DFT results

compound & system & theory & remark & C_Q (e²qQ/h) of ¹⁷O [MHz] \\
\hline
InGaZnO4 (amorphous, quench rate = 3 K/ps) & O atom (bonded to 3 Ga at 1.83 to 2.29 Å), defect-free, melt-quenched sample 1 & HSE06 on r²SCAN geometries & such values missed their lab check; a learned potential made the glass; the sign means little, as η is near 1 & 4.66 \\